Computed values

* reaction Ni(CH2CHCH2)(Cp)* → Ni(CH2CHCH)(Cp)* + H* on Al/Ni-terminated NiAl(110) precovered with 12.8 Al per nm², A = 0.94 nm²: r2SCAN+rVV10//rev-vdW-DF2 (remark: the same calculation in rev-vdW-DF2 missed its lab check on clean surfaces' barriers; the surface itself rearranges) activation barrier from the adsorbed reactant 0.95 eV, energy of the transition state relative to the gas-phase reactant -1.00 eV
* reaction Ru(C2H5)Cp(CO)2* → RuCp(CO)2* + C2H5* on Ru(10-15) precovered with 1.8 (Cp) per nm², A = 1.69 nm²: r2SCAN+rVV10//rev-vdW-DF2 (remark: the same calculation in rev-vdW-DF2 missed its lab check on clean surfaces' barriers; the barrier may be far too high, as the path may not begin at the reactant's lowest pose) activation barrier from the adsorbed reactant 1.05 eV, energy of the transition state relative to the gas-phase reactant -2.50 eV
* the reaction RhCl(PF3)2* → RhCl(PF3)* + PF3* on Rh(111) precovered with 11.4 Al per nm², 1.57 nm² cell: r2SCAN+rVV10//rev-vdW-DF2 (remark: the same calculation in rev-vdW-DF2 missed its lab check on clean surfaces' barriers; the surface itself rearranges; the layer rearranges into a lower form than its reference; an adsorbed state may be short-lived; it may split as it lands; counts from the reactant's rearranged layer; the top may be too high, as its layer is in a higher form than the reactant's; the search may have missed a lower arrangement of the layer; the slab's lower magnetic state isn't used) activation barrier from the adsorbed reactant 1.17 eV
* decomposition of adsorbed RuCl(CO)2 to adsorbed RuCl(CO) and adsorbed CO on Al/Ru-terminated RuAl(110): rev-vdW-DF2 (remark: this method missed its lab check) activation barrier from the adsorbed reactant 0.15 eV
* I elimination from adsorbed cyclo[C(CH₃)(SiI)CHCHCHCH] to cyclo[C(CH₃)(Si)CHCHCHCH]* and I* on the ZrSi₂(021) surface terminated by Si (axes c < a < b): optB88-vdW//rev-vdW-DF2 (remark: the same calculation in rev-vdW-DF2 missed its lab check) activation barrier from the adsorbed reactant 0.16 eV
* CH₃OH* → CH₃O* + H* on Mo(321) precovered with 3.0 (CH₃)₃CN/nm², A = 1.67 nm²: rev-vdW-DF2 (remark: this method missed its lab check on clean surfaces' barriers; the layer has a lower arrangement that the search missed; the search may have missed a lower arrangement of the layer) activation barrier from the adsorbed reactant 0.34 eV, reverse activation barrier from the separately adsorbed products 2.13 eV
* reaction Ir(MeCp)(cod)* → Ir(MeCp)* + cod* on Ir(211) precovered with 7.7 O per nm², 1.82 nm² cell, cod: 1,5-cyclooctadiene: RPBE//rev-vdW-DF2 (remark: an adsorbed state may be short-lived; DFT didn't follow the whole path) activation barrier from the adsorbed reactant 0.94 eV
* CH₃CH(CH₃)NH₂* → CH₃CH(CH₃)NH* + H* on η2-CuAl(001) (Al/Cu-terminated, axis convention b < c < a): r2SCAN+rVV10//rev-vdW-DF2 (remark: the same calculation in rev-vdW-DF2 missed its lab check) activation barrier from the adsorbed reactant 1.26 eV, energy of the transition state relative to the gas-phase reactant -0.28 eV
* dissociation of adsorbed AlH₂(acac) into AlH(acac)* and H* on Pt(111), acac: acetylacetonate: optB88-vdW//rev-vdW-DF2 (remark: the same calculation in rev-vdW-DF2 missed its lab check; the saddle is mainly another motion than the bond's breaking) activation barrier from the adsorbed reactant 0.09 eV, energy of the transition state relative to the gas-phase reactant -0.25 eV
* the reaction SiH3SiHSiH3* → SiH3SiH* + SiH3* on Si-terminated Mo5Si3(110): r2SCAN+rVV10//rev-vdW-DF2 (remark: the same calculation in rev-vdW-DF2 missed its lab check) activation barrier from the adsorbed reactant 0.38 eV
* elementary step SiH₃N(CH₃)₂* → SiH₂N(CH₃)₂* + H* over Ni/Si-terminated NiSi(111) with 7.8 Ni adatoms per nm², A = 1.16 nm²: RPBE//rev-vdW-DF2 (remark: an adsorbed state may be short-lived; it may split as it lands) activation barrier from the adsorbed reactant 0.02 eV
* bond cleavage in adsorbed SiFCH₃ yielding SiCH₃* + F* on the Mo/Si termination of tetragonal MoSi₂(110): rev-vdW-DF2 (remark: this method missed its lab check) activation barrier from the adsorbed reactant 0.50 eV